Simulation summary

At the PBE level, the (100) surface of MgCu2O3 (Pmmn) (4.1 Å film) (remark: doubtful) shows a CBM depth below vacuum of 5.10 eV.

At the PBE level, a neutral Ga vacancy (VGa) in orthorhombic GaNbO4 (Pmc2_1, #26) (24-atom supercell) shows a cell spin magnetic moment of 1 Bohr magnetons and a maximum atom-resolved spin moment of 0.389 Bohr magnetons.

According to HSE06, rhombohedral ordered ZnS0.5Se0.5(11-20) (R3m, #160) (4.0-Å-thick slab) has a CBM depth below vacuum of 2.99 eV.

According to PBEsol, the (311) surface of PdAl2 (Fm-3m) (3.6 Å film) (remark: doubtful) has a density of states within about 0.2 eV of the Fermi energy of 0.704 states/eV per atom.

At the PBE level, the (100) surface of IrO2 (P42/mnm) (4.5 Å film) shows a surface energy of 1.80 J/m².

At the LAK level, Sb substituting for Ta in TaNbN (P31m) (11.1% Sb) shows a density of states within about 0.4 eV of the Fermi energy of 0.362 states/eV per atom.

At the PBE level, a Mn atom occupying a Ni lattice site (MnNi) in 1T-NiTe2 (P-3m1, #164) (1 of 9 replaced) (remark: doubtful: it includes the strain energy of another functional's geometry) shows a substitutional energy of 0.29 eV.

At the SevenNet-l3i5+D3(BJ) (machine-learned potential) level, a 2D sheet of rhombohedral MnBi2Se2Te2 (R-3m, #166) (1L nanosheet) shows a formation energy of -0.28 eV per atom.

At the PET-OMAD-S (machine-learned potential) level, a Sb atom occupying a Ta lattice site (SbTa) in monoclinic Ta2O2F3 (C2/c, #15) (1 of 8 replaced) shows a substitutional energy of 2.41 eV.

At the PBE level, the (010) surface of BaSrCuO3 (Imm2) (8.0 Å film) shows a CBM depth below vacuum of 2.22 eV.

At the PBEsol level, TiNbSi4 (F222) shows a density of states within about 0.4 eV of the Fermi energy of 0.281 states/eV per atom.

At the SevenNet-0 (machine-learned potential) level, a neutral Sn vacancy (VSn) in trigonal ordered Sn0.5Ge0.5S2 (P3m1, #156) (24-atom supercell, referenced to the pure elements) (remark: doubtful: it includes the strain energy of another functional's geometry) shows a formation energy E_f of 2.77 eV.

At the PBEsol level, monoclinic CdIn2Se2S2 (C2, #5) shows an average volume per atom of 26.7 Å³/atom.

At the SevenNet-0+D3(BJ) (machine-learned potential) level, hexagonal ordered W0.25Mo0.75S2 (P-6m2, #187) shows a G_Hill of 32.93 GPa, a VRH-averaged elastic modulus E of 86.10 GPa, an elastic stiffness c11 of 210.4 GPa, an elastic stiffness c12 of 109.6 GPa, an elastic stiffness c13 of 17.71 GPa and an elastic stiffness c33 of 79.87 GPa.

According to rev-vdW-DF2, a neutral Zn-on-Te antisite defect (ZnTe) (site 5 of 6) in trigonal CdHgZn4Te6 (P3m1, #156) (36-atom supercell) has a calculated electronic gap between occupied and empty levels of 0.164 eV.

According to SCAN, Cu (Fm-3m) has a density of states within about 0.4 eV of the Fermi energy of 0.295 states/eV per atom.

At the GFN1-xTB (tight binding) level, B substituting for C (site 1 of 3) in SnSi4C3Ge2 (Cm) (16.7% B) shows a density of states within about 0.4 eV of the Fermi energy of 0.219 states/eV per atom.

According to r²SCAN, the (110) surface of CaB6 (Pm-3m) (14.6 Å film) has a surface energy of 3.14 J/m².

According to PET-OMAD-S (machine-learned potential), tetragonal Al4Sb2AsBi (I-42m, #121) has a G_Hill of 26.95 GPa, a VRH-averaged elastic modulus E of 68.67 GPa, a highest zone-center phonon frequency of the computed cell of 340.8 1/cm, an alloy formation enthalpy from the P-4m2 parent compounds Al4Sb3Bi and Al4As3Bi of 8.368 meV/atom, a polycrystalline Poisson's ratio ν (Hill average) of 0.274 and a polycrystalline longitudinal sound velocity of 4.292 km/s.

At the PET-OMAD-S (machine-learned potential) level, orthorhombic Ta2TiC3 (Immm, #71) shows a formation energy of -0.84 eV per atom.

According to PBEsol, L10 PdNi has a density of states within about 0.2 eV of the Fermi energy of 1.605 states/eV per atom, a mean Fermi velocity ⟨vF⟩ of 2.848 10⁵ m/s, a spin polarization near EF of -74.95 % and a maximum atom-resolved spin moment of 0.810 Bohr magnetons.

At the Stillinger-Weber (force field) level, rhombohedral Cd5S3SeTe (R3m, #160) shows a bulk modulus K of 55 GPa.

At the PBEsol level, a film with its surfaces parallel to the (001) planes of SiO2 (~9 Å thick, outermost O replaced by Se) shows an ionization potential (IP) of 6.33 eV.

At the PBE level, a Hf atom occupying a Nb lattice site (HfNb) (site 2 of 2) in orthorhombic TaNb2CN2 (Imm2, #44) ((001) biaxial strain ε∥ = +1.5% (ordered-cell indexing), 10% Hf) shows a density of states within about 0.4 eV of the Fermi energy of 0.370 states/eV per atom.